r²SCAN predicts that substitutional arsenic on the scandium site (AsSc) (8-fold site) in Sc5Si3 [P6_3/mcm, #193] (substitution level 1/20) has a unit cell dimension a of 7.931 Å, a unit-cell edge length c of 5.723 Å, a ⟨d⟩ from the doped site to its 8 NNs of 2.861 Å and a relative change in volume per atom of -0.803 %.
r²SCAN predicts that TiV2Mn (100) [Immm, #71] (4.4-Å-thick slab) (remark: doubtful) has a surface energy γ of 2.14 J/m².
HSEsol gives the (110) surface of SrY4Se5 [C2/m] (7.7 Å film) an electronic density of states near the Fermi level (within about 0.2 eV) of 0.440 states/eV per atom.
SCAN+rVV10 gives Cu4ZnHgGe2S2Se6 [Cm, #8] (remark: doubtful: it includes the strain energy of another functional's geometry) an enthalpy of formation of -0.35 eV atom⁻¹.
HSE gives a neutral missing calcium atom (VCa) (next to 12 Al, 3 Ca and 1 Y) in Ca3YAl8 [P3m1, #156] (36-atom simulation cell, with respect to the elemental phases) (remark: doubtful: it includes the strain energy of another functional's geometry) a ΔE_f of 1.82 eV.
r2SCAN+D3(BJ) gives a neutral Se vacancy in Bi4SeS2 [R-3m] (28-atom cell) an electronic density of states near the Fermi level (within about 0.4 eV) of 0.254 states/eV per atom.
HSE gives Ni5Au [Cmmm, #65] (remark: doubtful: the cell isn't fully relaxed) a calculated energy gap of 0.00 eV.
HSE predicts that substitutional arsenic on the germanium site (AsGe) (site 2 of 4) in Sc2Nb3Ge3 [Amm2, #38] (substitution level 1/12) has an electronic density of states near the Fermi level (within about 0.4 eV) of 0.397 states/eV per atom.
optB88-vdW predicts that substitutional silver on the molybdenum site (AgMo) in TaWMoP3 [P-6m2, #187] (substitution level 1/6) has an electronic density of states near the Fermi level (within about 0.4 eV) of 0.418 states/eV per atom.
r2SCAN+SOC gives Au2Ag2SnBi [I4mm, #107] (remark: doubtful: it includes the strain energy of another functional's geometry) an enthalpy of formation of 0.00 eV atom⁻¹.
MGGAC gives ZrCu4Al [F-43m] an electronic density of states near the Fermi level (within about 0.4 eV) of 0.523 states/eV per atom.
LDA gives substitutional tungsten on the hafnium site (WHf) in Heusler HfNi2Sn (substitution level 1/8) (remark: doubtful: it includes the strain energy of another functional's geometry) a substitution energy E_sub of 2.73 eV.
GGA-PBEsol gives substitutional arsenic on the phosphorus site (AsP) in YFe2GeP [I4mm, #107] (substitution level 1/5) an electronic density of states near the Fermi level (within about 0.4 eV) of 0.703 states/eV per atom.
HISS gives Al5P4As (010) [Cm, #8] (7.8-Å-thick slab) an ionization energy of 6.51 eV.
SCAN+rVV10 gives Si8Ge5CSn2 [Pm, #6] an electronic density of states near the Fermi level (within about 0.4 eV) of 0.111 states/eV per atom.
MACE-MPA-0+D3(BJ) (machine-learned potential) gives CdZn5O6 [Cm, #8] a cell volume per atom of 12.8 Å³ per atom.
SOGGA predicts that ScCu2Al [Fm-3m, #225] has an enthalpy of formation of -0.41 eV atom⁻¹.
r²SCAN gives TaWMo2 (010) [Imm2, #44] (9.0-Å-thick slab) an electronic density of states near the Fermi level (within about 0.2 eV) of 0.661 states/eV per atom.
r2SCAN+D4 predicts that substitutional tellurium on the iodine site (TeI) (site 3 of 6) in magnesium iodide [P3m1, #156] (substitution level 1/24) has a substitution energy E_sub of 2.44 eV.
GGA-PBEsol gives BaGa4O7 [P6_3/m, #176] an electron effective mass m* of 0.30 m₀.
r2SCAN+SOC gives TaPt (101) [P4/mmm, #123] (4.6-Å-thick slab) (remark: doubtful) an electronic density of states near the Fermi level (within about 0.2 eV) of 0.927 states/eV per atom.
r²SCAN predicts that Nb3WMo2 (010) [Cm, #8] (8.0-Å-thick slab) has an electronic density of states near the Fermi level (within about 0.2 eV) of 0.980 states/eV per atom.
r²SCAN gives substitutional hafnium on the zirconium site (HfZr) in ZrTiMo2Si4 [Pmm2, #25] (substitution level 1/4) a substitution energy E_sub of -0.02 eV.
r2SCAN+SOC gives Nb4Pt [Fmmm, #69] an electronic density of states near the Fermi level (within about 0.2 eV) of 1.037 states/eV per atom.